Relaxed structures from a DFT study of Ga on Si's site at the Si core of the 30° Shockley partial in SiC (F-43m)

They can include metastable forms and reference structures, such as a clean host or a free molecule. Learned potentials proposed many of the starting structures, and made any amorphous part.

The defect in the dipole's cell (C288GaSi287, charge +1), relaxed in r2SCAN:
576
Lattice="16.4965 -15.1155 0.7512 15.6266 15.1155 -0.6638 0 0 12.3218" pbc="T T T"
C 9.607 7.227 -0.27
Si 20.337 5.351 -0.16
C 20.321 7.226 -0.171
Si 11.403 7.852 -0.19
Si 22.091 7.86 -0.23
C 11.418 9.752 -0.173
Si 13.272 2.824 -0.087
Si 18.613 2.832 -0.068
C 13.223 4.71 -0.139
C 18.572 4.714 -0.118
Si 15.003 5.337 -0.118
C 14.986 7.223 -0.133
Si 16.766 7.85 -0.128
C 16.771 9.736 -0.108
Si 13.216 10.371 -0.114
Si 18.548 10.362 -0.126
C 18.569 12.246 -0.077
Si 11.668 0.3 0.044
Si 16.936 0.311 0.04
C 16.853 2.196 -0.047
C 13.259 12.267 -0.05
Si 15.064 12.897 -0.028
C 9.975 -0.363 0.116
Si 9.988 -2.252 0.228
Si 20.631 -2.202 0.201
C 22.519 -5.339 0.326
C 6.463 -5.393 0.45
Si 8.253 -4.814 0.363
Si 24.314 -4.694 0.398
C 8.273 -2.995 0.358
C 24.324 -2.765 0.354
Si 4.707 -2.234 0.544
Si 26.172 -2.196 0.627
C 4.736 -0.338 0.654
Si 3.051 0.318 0.737
C 31.67 -0.321 0.831
C 26.417 -0.337 0.861
Si 29.915 0.32 0.88
C 3.238 2.209 0.908
Si 5.06 2.818 0.972
Si 26.533 2.924 1.13
C 5.098 4.711 1.058
C 26.557 4.785 1.161
Si 6.904 5.314 1.191
Si 8.707 7.865 1.245
C 7.369 -0.502 1.257
Ga 24.751 0.5 1.306
C 8.786 2.144 1.318
C 24.769 2.414 1.272
C 10.525 4.7 1.331
Si 22.992 5.392 1.295
C 22.983 7.256 1.294
Si 10.566 2.808 1.387
Si 21.256 2.853 1.424
C 15.903 4.71 1.431
C 21.233 4.732 1.372
Si 12.313 5.333 1.383
Si 17.676 5.34 1.422
C 12.304 7.225 1.363
C 17.657 7.223 1.408
Si 14.092 7.85 1.403
Si 19.431 7.852 1.38
C 14.105 9.742 1.424
C 19.43 9.731 1.397
Si 15.892 10.368 1.441
C 14.181 2.194 1.478
C 19.508 2.203 1.478
Si 15.95 2.825 1.481
C 15.933 12.259 1.498
Si 17.721 12.894 1.489
C 12.526 -0.325 1.622
C 17.837 -0.321 1.595
C 23.069 -0.335 1.598
Si 9.001 0.268 1.571
Si 14.28 0.309 1.589
Si 19.584 0.318 1.579
C 14.398 -12.902 1.68
Si 16.187 -12.272 1.663
C 16.23 -10.383 1.726
Si 18.018 -9.757 1.74
Si 16.219 -4.72 1.741
C 16.171 -2.835 1.693
Si 12.609 -2.209 1.708
Si 17.937 -2.206 1.693
Si 12.699 -9.724 1.773
C 18.03 -7.867 1.765
C 12.694 -7.849 1.793
Si 14.468 -7.227 1.763
Si 19.817 -7.245 1.803
C 19.807 -5.354 1.787
C 14.446 -5.345 1.753
Si 10.888 -4.733 1.814
Si 21.591 -4.725 1.838
C 10.855 -2.852 1.78
C 21.551 -2.839 1.78
Si 7.359 -2.303 1.838
Si 23.329 -2.178 1.82
C 23.414 -7.89 1.923
Si 9.136 -7.244 1.894
C 9.124 -5.378 1.906
C 25.216 -5.337 1.971
Si 5.575 -4.763 2.005
C 5.589 -2.893 2.033
Si 27.02 -4.731 2.111
Si 5.798 0.273 2.111
C 27.053 -2.834 2.184
Si 28.874 -2.216 2.253
C 2.189 -0.327 2.267
Si 0.445 0.316 2.312
C 29.002 -0.317 2.406
Si 27.263 0.344 2.472
C 5.99 2.152 2.503
C 27.375 2.234 2.632
Si 25.658 5.391 2.727
Si 7.817 2.742 2.781
Si 23.874 2.939 2.826
C 7.813 4.662 2.768
C 23.874 4.797 2.821
Si 9.607 5.317 2.844
C 9.608 7.225 2.811
C 13.22 4.706 2.942
Si 20.339 5.353 2.921
C 14.987 7.224 2.947
C 20.323 7.232 2.91
Si 11.403 7.85 2.89
Si 22.093 7.872 2.851
C 11.421 9.748 2.906
C 11.484 2.183 2.97
C 16.856 2.197 3.035
C 22.149 2.225 2.956
Si 13.266 2.818 2.996
Si 18.614 2.832 3.014
C 18.574 4.715 2.963
Si 15.002 5.335 2.963
Si 16.768 7.852 2.952
C 16.777 9.74 2.972
Si 13.217 10.368 2.965
Si 18.558 10.367 2.954
C 13.262 12.261 3.028
C 18.6 12.258 3.001
C 15.191 -0.322 3.136
C 20.465 -0.313 3.14
Si 11.586 0.302 3.137
Si 16.942 0.311 3.123
Si 22.198 0.336 3.08
Si 15.061 12.896 3.051
C 17.06 -12.905 3.191
Si 13.53 -12.26 3.241
Si 18.858 -12.276 3.206
C 13.511 -2.84 3.248
Si 15.27 -2.207 3.222
C 9.792 -0.343 3.216
C 13.567 -10.373 3.296
C 18.905 -10.386 3.28
Si 20.702 -9.767 3.338
Si 15.349 -9.748 3.276
C 15.354 -7.861 3.299
Si 11.803 -7.232 3.346
Si 17.135 -7.236 3.302
C 11.785 -5.356 3.34
C 17.118 -5.349 3.29
Si 13.552 -4.722 3.294
Si 18.897 -4.725 3.309
C 18.847 -2.837 3.258
Si 9.944 -2.219 3.313
Si 20.617 -2.201 3.276
C 10.031 -7.863 3.407
C 20.719 -7.871 3.357
Si 22.514 -7.248 3.435
C 22.516 -5.34 3.406
C 8.18 -2.817 3.45
C 24.31 -2.769 3.426
C 6.455 -5.372 3.531
Si 8.218 -4.733 3.45
Si 24.31 -4.692 3.475
Si 4.768 -2.243 3.619
Si 26.141 -2.182 3.715
C 4.947 -0.35 3.71
Si 3.147 0.302 3.799
C 31.66 -0.323 3.911
C 26.288 -0.28 3.984
Si 29.921 0.322 3.957
C 3.261 2.197 3.982
Si 5.074 2.808 4.045
C 5.104 4.707 4.131
Si 26.523 2.9 4.206
C 26.545 4.768 4.245
C 24.747 2.354 4.338
Si 6.907 5.314 4.268
Si 8.708 7.867 4.324
C 8.752 2.126 4.418
C 10.518 4.691 4.414
Si 22.988 5.402 4.373
C 12.302 7.221 4.444
C 22.981 7.263 4.375
Si 10.553 2.794 4.474
Si 21.263 2.852 4.498
C 15.904 4.71 4.512
C 21.233 4.732 4.455
Si 12.31 5.327 4.464
Si 17.676 5.34 4.502
C 17.657 7.223 4.489
Si 14.091 7.849 4.484
Si 19.43 7.851 4.461
C 14.105 9.741 4.504
C 19.428 9.729 4.481
Si 15.893 10.368 4.52
C 23.079 -0.31 4.61
C 14.184 2.194 4.557
C 19.512 2.205 4.563
Si 15.952 2.825 4.561
C 15.934 12.259 4.574
Si 17.723 12.895 4.561
Si 16.185 -12.268 4.742
C 12.534 -0.328 4.671
C 17.836 -0.32 4.687
Si 14.284 0.309 4.652
Si 19.582 0.319 4.662
Si 24.717 0.534 4.663
C 14.398 -12.9 4.758
C 16.23 -10.38 4.806
Si 18.017 -9.753 4.82
C 18.03 -7.863 4.845
Si 14.466 -7.23 4.845
C 14.445 -5.347 4.836
Si 16.218 -4.721 4.823
C 10.856 -2.857 4.836
C 16.17 -2.835 4.777
Si 12.61 -2.212 4.776
Si 17.937 -2.206 4.777
Si 8.93 0.261 4.823
Si 12.692 -9.733 4.854
C 12.69 -7.854 4.876
Si 19.818 -7.241 4.883
C 19.809 -5.349 4.867
Si 10.889 -4.735 4.881
Si 21.594 -4.719 4.917
C 21.553 -2.827 4.857
Si 23.328 -2.166 4.881
C 23.416 -7.889 5.001
Si 9.135 -7.244 4.955
C 9.125 -5.38 4.952
C 25.219 -5.333 5.048
Si 5.573 -4.768 5.099
C 5.577 -2.901 5.146
Si 7.337 -2.296 5.1
Si 27.024 -4.73 5.184
C 27.062 -2.83 5.251
Si 28.884 -2.218 5.327
C 2.201 -0.324 5.314
Si 0.452 0.316 5.37
Si 5.722 0.29 5.363
C 29.028 -0.321 5.473
Si 27.301 0.331 5.549
C 5.957 2.177 5.601
C 7.341 -0.49 5.68
C 27.38 2.227 5.711
C 7.808 4.67 5.85
Si 25.66 5.4 5.807
Si 7.798 2.757 5.872
Si 23.888 2.959 5.909
C 23.876 4.807 5.899
Si 9.605 5.319 5.925
C 9.608 7.227 5.89
Si 22.091 7.863 5.934
C 11.501 2.185 6.049
C 22.166 2.23 6.04
C 13.223 4.71 6.022
C 18.573 4.714 6.045
Si 15.003 5.337 6.043
Si 20.338 5.352 6.001
C 14.986 7.224 6.028
C 20.321 7.227 5.991
Si 11.404 7.851 5.97
Si 16.766 7.851 6.033
C 11.422 9.75 5.984
Si 13.219 10.369 6.046
Si 18.548 10.362 6.035
C 16.854 2.197 6.118
Si 13.272 2.824 6.075
Si 18.615 2.832 6.095
C 16.771 9.737 6.053
C 18.569 12.247 6.084
C 13.265 12.264 6.11
Si 15.069 12.897 6.132
C 15.177 -0.319 6.221
C 20.493 -0.31 6.227
Si 11.668 0.3 6.205
Si 16.936 0.312 6.208
Si 22.222 0.34 6.153
C 17.064 -12.904 6.265
Si 13.534 -12.261 6.319
Si 18.863 -12.276 6.281
C 13.502 -2.835 6.33
C 18.856 -2.833 6.339
Si 15.265 -2.204 6.304
C 9.975 -0.363 6.277
C 13.569 -10.375 6.376
C 18.908 -10.385 6.355
Si 20.705 -9.769 6.415
Si 15.35 -9.747 6.356
C 15.356 -7.861 6.38
C 20.723 -7.869 6.436
Si 11.8 -7.226 6.427
Si 17.137 -7.235 6.382
C 11.778 -5.348 6.421
C 17.122 -5.347 6.371
Si 13.548 -4.718 6.375
Si 18.901 -4.721 6.39
Si 9.989 -2.251 6.39
Si 20.628 -2.198 6.359
C 10.025 -7.847 6.487
Si 22.517 -7.245 6.514
C 22.522 -5.333 6.484
Si 8.253 -4.813 6.525
C 8.273 -2.994 6.52
C 24.33 -2.749 6.5
C 6.463 -5.391 6.613
Si 24.317 -4.685 6.551
Si 4.707 -2.234 6.704
Si 26.18 -2.192 6.792
C 4.736 -0.338 6.814
Si 3.051 0.319 6.897
C 31.681 -0.321 6.992
Si 29.93 0.319 7.039
Si 24.786 0.532 7.044
C 26.428 -0.316 7.091
C 3.238 2.21 7.069
Si 5.06 2.819 7.132
C 5.099 4.712 7.218
Si 26.547 2.912 7.285
C 26.554 4.775 7.321
C 7.369 -0.502 7.418
C 24.789 2.347 7.425
Si 6.905 5.316 7.352
Si 8.708 7.867 7.404
C 8.786 2.144 7.479
Si 10.566 2.808 7.548
C 10.525 4.7 7.492
C 21.236 4.733 7.535
Si 12.313 5.332 7.544
Si 22.992 5.396 7.458
C 12.304 7.224 7.524
C 22.984 7.258 7.462
Si 19.431 7.853 7.541
C 14.181 2.195 7.64
C 19.518 2.206 7.644
Si 15.95 2.826 7.643
Si 21.265 2.856 7.577
C 15.903 4.711 7.593
Si 17.675 5.341 7.583
C 17.657 7.224 7.57
Si 14.092 7.85 7.564
C 14.105 9.741 7.586
C 19.43 9.732 7.558
Si 15.893 10.368 7.602
C 23.217 -0.269 7.727
Si 9.001 0.268 7.732
Si 19.601 0.323 7.745
C 15.934 12.259 7.66
Si 17.722 12.894 7.65
C 14.403 -12.901 7.837
Si 16.19 -12.27 7.822
C 12.526 -0.325 7.785
C 17.851 -0.317 7.767
Si 14.28 0.31 7.752
C 16.233 -10.38 7.886
Si 18.021 -9.754 7.9
Si 12.699 -9.728 7.932
C 18.034 -7.862 7.925
Si 14.468 -7.227 7.924
C 14.448 -5.345 7.914
C 19.817 -5.342 7.947
Si 16.221 -4.718 7.902
C 10.856 -2.852 7.942
C 16.176 -2.833 7.856
C 21.578 -2.81 7.936
Si 12.61 -2.209 7.87
Si 17.944 -2.204 7.857
C 12.694 -7.851 7.954
Si 19.823 -7.238 7.963
Si 10.888 -4.732 7.976
Si 21.605 -4.71 7.996
Si 7.359 -2.303 8
Si 23.366 -2.152 7.968
C 23.416 -7.888 8.083
Si 9.136 -7.243 8.055
C 9.125 -5.378 8.068
C 25.219 -5.332 8.128
Si 5.575 -4.762 8.168
C 5.589 -2.892 8.195
Si 27.027 -4.737 8.267
C 27.067 -2.841 8.338
Si 5.798 0.273 8.271
Si 28.887 -2.216 8.412
C 2.193 -0.327 8.429
Si 0.45 0.316 8.474
C 29.03 -0.318 8.567
Si 27.302 0.344 8.618
C 5.989 2.153 8.664
C 27.393 2.233 8.791
Si 7.817 2.742 8.942
C 7.813 4.662 8.929
Si 25.666 5.389 8.884
Si 23.896 2.923 8.968
C 23.888 4.777 8.977
Si 9.607 5.317 9.004
C 9.608 7.226 8.971
Si 22.092 7.873 9.014
C 11.483 2.183 9.131
C 22.17 2.237 9.119
C 13.219 4.707 9.103
C 18.574 4.717 9.124
Si 15.001 5.336 9.124
Si 20.339 5.354 9.082
C 14.986 7.224 9.109
C 20.323 7.232 9.071
Si 11.404 7.849 9.051
Si 16.767 7.852 9.113
C 11.422 9.745 9.066
C 16.776 9.741 9.134
Si 13.218 10.367 9.127
Si 18.558 10.368 9.115
Si 22.267 0.369 9.22
C 16.857 2.198 9.196
Si 13.265 2.819 9.157
Si 18.616 2.835 9.174
C 13.264 12.261 9.192
C 18.599 12.259 9.163
Si 15.063 12.896 9.214
C 15.194 -0.32 9.298
C 20.535 -0.305 9.306
Si 11.584 0.302 9.297
Si 16.945 0.313 9.286
C 17.062 -12.903 9.352
Si 13.544 -12.257 9.4
Si 18.859 -12.275 9.367
C 18.907 -10.384 9.441
Si 15.353 -9.744 9.436
C 13.512 -2.839 9.409
C 18.867 -2.827 9.42
Si 15.273 -2.205 9.383
Si 20.644 -2.196 9.439
C 9.791 -0.343 9.377
C 13.572 -10.371 9.456
Si 20.703 -9.765 9.499
C 15.358 -7.858 9.46
C 20.722 -7.867 9.518
Si 11.804 -7.232 9.506
Si 17.139 -7.232 9.462
C 11.786 -5.356 9.5
C 17.125 -5.343 9.451
Si 13.553 -4.721 9.455
Si 18.906 -4.718 9.47
Si 9.944 -2.218 9.474
C 10.033 -7.866 9.567
Si 22.516 -7.245 9.595
C 22.521 -5.333 9.565
Si 8.217 -4.733 9.611
Si 24.315 -4.693 9.634
C 8.179 -2.817 9.611
C 24.326 -2.762 9.587
C 6.455 -5.371 9.694
Si 4.768 -2.242 9.781
Si 26.161 -2.208 9.863
C 4.947 -0.35 9.872
Si 3.148 0.303 9.962
C 26.331 -0.303 10.103
C 31.667 -0.323 10.075
Si 29.931 0.323 10.117
C 3.261 2.197 10.143
Si 5.074 2.808 10.206
C 5.104 4.707 10.291
Si 26.558 2.908 10.361
C 26.549 4.768 10.404
Si 6.906 5.314 10.429
Si 24.774 0.517 10.455
C 24.783 2.312 10.506
Si 22.992 5.392 10.53
C 22.984 7.255 10.532
Si 8.708 7.866 10.485
C 8.752 2.126 10.578
Si 10.552 2.794 10.635
C 10.518 4.691 10.575
C 21.235 4.731 10.614
Si 12.31 5.328 10.626
C 12.301 7.222 10.606
C 17.656 7.223 10.65
Si 14.091 7.849 10.645
Si 19.429 7.851 10.622
C 19.427 9.729 10.642
C 14.183 2.195 10.717
C 19.516 2.205 10.72
Si 15.95 2.826 10.721
Si 21.263 2.854 10.663
C 15.903 4.711 10.672
Si 17.675 5.341 10.663
C 14.104 9.741 10.667
Si 15.892 10.368 10.682
C 15.934 12.259 10.737
Si 17.723 12.895 10.724
C 12.532 -0.328 10.831
C 17.851 -0.317 10.841
Si 14.282 0.309 10.812
Si 19.603 0.322 10.822
C 14.403 -12.898 10.921
Si 16.189 -12.266 10.904
C 16.176 -2.833 10.937
Si 12.609 -2.212 10.936
Si 17.944 -2.204 10.936
C 23.209 -0.281 10.853
C 16.232 -10.378 10.967
Si 18.02 -9.75 10.981
Si 12.699 -9.73 11.015
C 12.692 -7.853 11.037
C 18.033 -7.86 11.006
Si 14.468 -7.228 11.006
Si 19.822 -7.238 11.045
C 14.447 -5.345 10.996
C 19.816 -5.342 11.028
Si 10.889 -4.736 11.042
Si 16.221 -4.718 10.984
C 10.856 -2.857 10.996
C 21.578 -2.813 11.022
Si 8.929 0.261 10.984
Si 9.136 -7.246 11.114
C 9.125 -5.382 11.112
Si 21.604 -4.714 11.08
Si 23.369 -2.181 11.07
C 23.416 -7.889 11.162
C 25.217 -5.334 11.211
Si 5.572 -4.767 11.26
Si 27.024 -4.735 11.345
C 5.577 -2.901 11.308
Si 7.337 -2.296 11.261
C 27.061 -2.837 11.409
Si 28.88 -2.217 11.487
C 2.201 -0.324 11.477
Si 0.451 0.316 11.534
Si 5.722 0.29 11.525
C 29.016 -0.317 11.624
Si 27.295 0.355 11.717
C 7.341 -0.49 11.841
C 5.957 2.177 11.762
C 27.383 2.24 11.875
Si 7.798 2.757 12.033
C 7.808 4.67 12.011
C 23.882 4.789 12.047
Si 25.662 5.398 11.969
Si 23.876 2.935 12.086
Si 9.605 5.319 12.086
C 11.5 2.185 12.209
C 22.156 2.227 12.202
C 17.064 -12.905 12.428
Si 18.863 -12.277 12.443
C 15.176 -0.32 12.377
C 20.5 -0.312 12.377
Si 22.228 0.35 12.354
Si 13.54 -12.256 12.483
C 13.571 -10.371 12.538
C 18.907 -10.386 12.516
Si 15.352 -9.746 12.517
C 15.357 -7.859 12.541
Si 17.138 -7.235 12.543
C 17.122 -5.347 12.532
Si 13.548 -4.718 12.535
C 13.501 -2.835 12.489
C 18.858 -2.834 12.499
Si 15.265 -2.205 12.462
Si 20.705 -9.77 12.576
C 20.721 -7.872 12.597
C 10.024 -7.849 12.646
Si 11.8 -7.226 12.588
C 11.777 -5.349 12.581
Si 18.902 -4.723 12.551
Si 22.516 -7.249 12.676
